Formula, Symmetry, Case, Functional, Remark, Result
adsorbate-free Mo(110), -, "one impact of a neutral 50 eV Ar atom, incident along the normal, aimed at a point 0.1 Å from the highest Mo atom, on a line that passes 0.10 Å from Mo at the top and 1.47 Å from Mo 2.1 Å below the top, slab at 0 K, depths below the host's highest atom, negative above it", r²SCAN molecular dynamics, "one trajectory, not a mean", slab kinetic energy at 0.8 fs 0.00 eV; slab kinetic energy at 5 fs 0.00 eV; slab kinetic energy at 9.2 fs 0.00 eV; slab kinetic energy at 13.4 fs 0.00 eV; slab kinetic energy at 17.8 fs 0.38 eV; slab kinetic energy at 21.9 fs 12.22 eV
"Si-H bond oxidation by H2O2 together with NH3 in water, with the Si(SiH3)(OH)2-H cluster representing silicon", -, "3 further explicit waters, etchant at 1 mol/L, its parts already together, multistep oxidation", PBE0-D3(BJ)/SMD//B3LYP-D4, this method missed its lab check, "ΔG of the reactant complex vs. separated reactants (25 °C) 16.9 kJ mol⁻¹; activation free energy from the separated reactants to the first transition state (Si–O bond formation) at 25 °C 53.2 kJ mol⁻¹; ΔG of the adduct intermediate with respect to the separate reactants at 25 °C 27.0 kJ mol⁻¹; free energy of the second transition state (H–O bond forming, Si–H and O–O bonds breaking, hydrogen transfer) with respect to the isolated reactants at 25 °C 57.4 kJ mol⁻¹; relative free energy of the product complex (PC) at 25 °C, with the sum of the isolated reactants set to zero -427.6 kJ mol⁻¹"
"SiHMe3 adsorbed on fluorinated rutile SnO2(110), with 4.7 terminal F and 4.7 bridging F per nm²", -, "coverage 0.78 per nm², intact", rev-vdW-DF2//r²SCAN+rVV10, "not checked against measurements; depends on the slab's thickness; at best metastable, as a reacted form is lower in r2SCAN+rVV10", binding energy to the surface (negative if bound) -0.44 eV
AlGa3P4, #215, "nickel substitutional on gallium (NiGa), an ordered alloy, in the growth that favours it most, with chemical potentials relative to the elements of -0.66 eV for Ni and -0.74 eV for Ga", r²SCAN with HSE06 band edges, not checked against measurements, defect formation energy of the +2 charge state for E_F at the valence band edge 2.32 eV; defect formation energy of the 0 charge state for E_F at the valence band edge 1.75 eV; defect formation energy of the -1 charge state for E_F at the valence band edge 2.63 eV; defect formation energy of the -2 charge state for E_F at the valence band edge 4.25 eV; formation energy (E_F = E_g/2) 1.48 eV
rock-salt MgO, -, "vanadium substitutional on magnesium, charge +1, spin 1, about D4h symmetry, nucleus: O with 1 V at 2.02 Å and 5 Mg at 2.13 to 2.21 Å, 2.02 Å from the atom with the most spin, mean of 4 alike", PBEsol on HSE06 geometries, "the sign means little, as η is near 1", ¹⁷O C_Q -1.23 MHz
(110)-oriented MgF2 surface, -, "reaction Mg* + 2 F* + 2 iPrOH(g) → Mg vacancy + Mg(OiPr)2(g) + 2 HF(g) at a top Mg atom (originally bonded to 5 F), 1.58 nm² cell", rev-vdW-DF2//r²SCAN+rVV10, r2SCAN+rVV10 missed its lab check on which materials etch, total reaction energy per atom removed 6.75 eV
gas-phase ion-pair formation e⁻ + PdF(acac) → Pd(acac)⁺ + F⁻ + e⁻, -, acac: acetylacetonato, B2GP-PLYP-D3(BJ)//ωB97X-D3(BJ), not checked against measurements, thermodynamic threshold (T = 0 K) 7.60 eV
glassy Nb2O5, -, "reaction Nb-O + H2 → Nb-H + H-O of one molecule with one Nb-O bond, at one 3.99 Å bond picked for a low transition state, with the attacked Nb bonded to 6 O, and the leaving O to 2 Nb at angles of 55° and 167° to the bond", PBE0-D3(BJ) on r²SCAN+rVV10 geometries, "barely checked against measurements; a learned potential made the glass; other bonds change too; probably about 0.2 eV too low, to judge by coupled cluster on molecules; the search is unsure in glasses with a metal; reducing the cations instead may be far more favourable; the attacked bond doesn't fully break; counted from a lower form of the glass", barrier height ΔE‡ relative to the infinitely separated molecule and glass 0.66 eV
amorphous InGaZnO4 (cooled at 3 K/ps), -, "O atom (neighbours Ga at 1.86 Å (which has 4 O), Ga at 1.87 Å (5 O), In at 2.17 Å (6 O); 2.9 Å from the defect) at an O vacancy holding one H (charge +1; as H on metal; the missing O was bonded to 1 In, 1 Ga and 1 Zn; nearest metals Zn at 1.8 Å, In at 2.0 Å, Ga at 2.5 Å, Ga at 3.3 Å and In at 3.7 Å)", r²SCAN, "such values missed their lab check; a learned potential made the glass; the sign means little, as η is near 1", ¹⁷O quadrupolar coupling constant C_Q -4.13 MHz; electric field gradient asymmetry parameter 0.97
bare wurtzite ZnO(10-10), -, "reaction ZrCl4 → ZrCl3* + Cl* (dissociative adsorption), 1.34 nm² cell", HSE06-D3(BJ)//r²SCAN+rVV10, not checked against measurements, ΔE_ads of the pre-reaction complex (negative when bound) -4.35 eV; product energy relative to the isolated reactants -4.01 eV
"In-Ga-Zn oxide (amorphous, 2:3:1 metal atomic ratio)", -, "O atom (bonded to 1 In, 1 Ga and 1 Zn at 1.82 to 2.05 Å), defect-free, quenched sample 4", HSE06 on r²SCAN geometries, such values missed their lab check; a learned potential made the glass, ¹⁷O quadrupolar coupling constant C_Q -5.72 MHz
perovskite SrZrO3 with 4 Zr replaced by Sn in a supercell of 8 formula units, -, "one quasi-random cell, stress-free, space group P-1, pseudocubic axes a ≤ b ≤ c", GGA-PBEsol, the same calculation in r2SCAN+rVV10 missed its lab check, frequency of the soft mode polarized along a 118 1/cm; ω_soft (E ∥ b) 141 1/cm; c-axis soft-mode frequency 141 1/cm; soft-mode dielectric strength normalised to the sum over all polar phonons (E ∥ a) 0.13; Δε_soft/ε_ion along b 0.12; Δε_soft/ε_ion along c 0.11
rhombohedral perovskite AlLaO3, -, "chlorine at an interstitial site (Cl_i), in the growth that favours it most, with chemical potentials relative to the elements of -1.27 eV for Cl", r²SCAN with HSE06 band edges, a lower state may be missing; not checked against measurements, defect formation energy of the +3 charge state for E_F at the valence band edge 4.49 eV
gaseous TiCl4(thf), -, name: tetrachloro(tetrahydrofuran)titanium, ωB97X-D3(BJ), -, Ti Hirshfeld charge 0.39 e; min. signed Hirshfeld charge on one Cl atom -0.17 e; maximum Cl partial atomic charge (Hirshfeld) -0.15 e; Hirshfeld group charge of tetrahydrofuran 0.23 e
amorphous In-Ga-Zn oxide (In:Ga:Zn = 10:1:1), -, "O atom (bonded to 3 In at 2.07 to 2.19 Å), defect-free, quenched sample 5", r²SCAN, such values missed their lab check; a learned potential made the glass, ¹⁷O quadrupolar coupling constant C_Q 5.12 MHz; electric field gradient asymmetry parameter 0.67
"hexagonal wurtzite CdS (P6₃mc) containing 5.5×10²⁰ Al per cm³ on Cd sites, 2.78% of them", -, "periodic array of neutral dopants, at the undoped r2SCAN+rVV10 lattice, no spin-orbit coupling", HSE06 on r²SCAN geometries, not checked against measurements, impurity potential seen by electrons 0.85 eV from E_C at a crystal momentum transfer of 0.47 Å⁻¹ (rms matrix element × V_cell) 64 eV Å³
zinc blende AlN with B on 12.5% of the cation sites and La on 12.5% of the cation sites, -, "stress-free, one quasi-random Al36B6La6N48 cell", r²SCAN+rVV10, -, average effective coordination number of N 2.8; average bond length of N 1.788 Å
Ni2Si, #62, "scandium diffusion by exchange with a vacancy, on Ni's site, paired with a vacancy of Ni, axes b < a < c", RPBE on r²SCAN geometries, not checked against measurements, solute–vacancy binding enthalpy at 0 K (positive when the pair is bound) 0.35 eV
"Si3H8* → SiH3SiHSiH3* + H* step on IrSi(011) with Si termination, axes b < a < c, and 5.1 F per nm² preadsorbed", -, 1.57 nm² cell, RPBE//rev-vdW-DF2, not checked against measurements; an adsorbed state may be short-lived; it may split as it lands; a bond is so stretched that an adsorbate may be little more than its pieces, Δ_rE for separately adsorbed species -1.47 eV
HCOO(ads) on Ir(211) (1.6 CH3C5H4/nm² preadsorbed), -, 1.82 nm² cell, rev-vdW-DF2, this method missed its lab check on clean surfaces; the clean surface's cell may differ in width, change in adsorption energy relative to the clean surface (positive = weaker binding) 0.00 eV
ZrSiO4, I41/amd, "La on Zr's site, charge 0, spin 1/2, about C1 symmetry", PBEsol on HSE06 geometries, the defect's images may have set the spin's place, net spin magnetization summed over all La sites 0.01 electrons; net spin magnetization summed over all O sites 1.02 electrons; net spin magnetization summed over all Si sites -0.01 electrons; net spin magnetization summed over all Zr sites -0.02 electrons
"In-Ga-Zn oxide (amorphous, 4:1:1 metal atomic ratio)", -, "In atom (neighbours O at 2.15, 2.16, 2.18, 2.26, 2.28 and 2.31 Å; nearest metal In at 3.14 Å; 2.4 Å from the defect) at an O vacancy with one H 4.2 Å away (charge 0; as H on metal; the missing O was bonded to 1 In and 2 Ga; the metals nearest to the vacant site are In at 1.9 Å, Zn at 2.0 Å, In at 2.4 Å, In at 2.5 Å and Ga at 3.4 Å)", HSE06 on r²SCAN geometries, not checked against measurements; a learned potential made the glass; the structure isn't a minimum in HSE06; this method's Ga and In couplings were 30 to 70% too small in two measured radicals; the isotropic part lacks core polarization; this form is never the stable one in HSE06, isotropic part of the ¹¹⁵In hyperfine tensor -30.5 MHz; principal ¹¹⁵In hyperfine coupling constant of least magnitude -28.8 MHz; principal ¹¹⁵In hyperfine coupling constant of intermediate magnitude -30.9 MHz; ¹¹⁵In A-tensor principal value (largest by absolute value) -31.8 MHz
AlN(10-10) fully covered with Al–NH2 and N–H groups (one adsorbate per top-layer Al or N), -, "band of the bend of NH bonded to three Al (the 4th highest in wavenumber of 4 such; one mode per cell) at the reacting site after the step N-H* + HfCl4 → N-HfCl3* + HCl, 0.9 nm² cell", r²SCAN+rVV10, noisy force constants; the product may have lower forms, ν̃_harm 925 1/cm; ω_harm (D in place of H) 744 1/cm
layered hexagonal (held flat) Al0.75Sc0.25N with Mg on 8.33% of the cation sites and Si on 8.33% of the cation sites, -, "stress-free, one quasi-random Al28Sc12Si4Mg4N48 cell", HSE06 on r²SCAN+rVV10 geometries, not checked against measurements, E − E_wz 120.7 meV per formula unit
gas-phase dissociation MnCp(CO)2(CNMe) → Mn(CO)2(CNMe) + Cp, -, CNMe: methyl isocyanide, r²SCAN-D4//ωB97X-D3(BJ), not checked against measurements; the double hybrid and the other functionals disagree, bond dissociation energy at 0 K 4.63 eV
near-surface diffusion of N away from the bulk in Co/Si-terminated CoSi(100), -, "1.3 N atoms/nm², from its most stable site 2.15 to 4.3 Å deep to that up to 2.15 Å deep", BEEF-vdW on rescaled rev-vdW-DF2 geometries, not checked against measurements; a lower route may have been missed, "effective barrier for the overall process, ZPE not included 1.01 eV"
Si(110) with a monolayer of F (one on each outermost Si atom), -, "etch step H(g) → H (on the site's own Si), with none of the surface's bonds parted (the first reaction of H• near the Si-Si chain bond of (*Si)(*SiF)2SiF), 1.25 nm² cell", r²SCAN+rVV10, -, change in surface-normal dipole per cell with products adsorbed vs. the pre-reaction surface (outward positive) 0.00 e Å
gaseous Mn2(C7H12N3)2(C5H5)2 in the saturated vapor over solid Mn2(C7H12N3)2(C5H5)2 (C7H12N3 has SMILES C1CN=C2[N-]CCCN2C1), -, "molecular crystal, space group P-1, 1 formula unit per primitive cell", r²SCAN-D4//rev-vdW-DF2, "the same calculation in rev-vdW-DF2 missed its lab check on differences between like compounds; melting and decomposition are ignored; this method overstates metal-organics' vapor pressures, on average over tenfold; the crystal's bond lengths may be wrong, to judge by measurements; a very soft mode may overstate the entropy and pressure", equilibrium mole fraction at the temperature corresponding to a vapor pressure of 1 mmHg 0.89
"the aqueous conversion of [Ba(C6H5O2)(H2O)8]⁺ (capped square antiprismatic, singlet, ligand bound by 1 phenolic O, protonated at phenolic O) to [Ba(C6H5O2)(H2O)6]⁺ (pentagonal bipyramidal, singlet, ligand bound by 1 phenolic O, protonated at phenolic O)", -, "balanced by liquid water; ligand, in any protonation state: catecholate", r²SCAN-D4/SMD//B3LYP-D4 with no outer waters, not checked against measurements, standard free energy change ΔG° at 25 °C -0.1 kJ mol⁻¹
AlNi, #221, "Hf randomly substituted for Al, 2.8 per 100 lattice sites, or 6% of the Al sites", GGA-PBEsol, -, mass per unit volume 6.55 g/cm3; volume dilatation referred to a perfect lattice of as many sites (uncertain by no less than 0.5 percentage points) 2.4 %
bare Al(111) slab, -, "C atom (in C5H7O2; bonded to O and 2 C; one of 2 alike) of the adsorbed product of the step Cu(acac)2 → Cu(acac)* + acac*, coverage 0.91 per nm²", r²SCAN ΔSCF on r²SCAN+rVV10 geometries, not checked against measurements; the product may have lower forms, "shift in C 1s core ionisation energy (binding energy plus adsorbate-free surface work function) relative to carbon attached to 4 H in CH4 gas -1.03 eV; C 1s binding-energy shift excluding final-state relaxation, with the pre-adsorption surface work function added (reference: C bonded to 4 H in gas-phase CH4) 4.15 eV; final-state (FS) term of the C 1s CLS (ref. C bound to 4 H in CH4 gas, adsorbate-free surface WF added) -5.18 eV"
amorphous SiO2 with a surface OH density of 4.1 nm⁻², -, "reaction O-H* + O-Ga(OH)2* → (O)2Ga(OH)* + H2O (condensation; following O-H* + GaMe3 → O-GaMe2* + CH4 and then O-GaMe2* + H2O → O-GaMe(OH)* + CH4 and then O-GaMe(OH)* + H2O → O-Ga(OH)2* + CH4; the grafted Ga is bonded to one O and one OH of the surface), 1.45 nm² cell", transition-state theory on RPBE//r²SCAN+rVV10, not checked against measurements; one patch of a glass that a learned potential made; the products lie above the transition state, log₁₀(k/s⁻¹) for barrier crossing at 100 °C 7.0; log₁₀(k/s⁻¹) for barrier crossing at 200 °C 8.1; log₁₀(k/s⁻¹) for barrier crossing at 300 °C 8.9; log₁₀(k/s⁻¹) for barrier crossing at 400 °C 9.4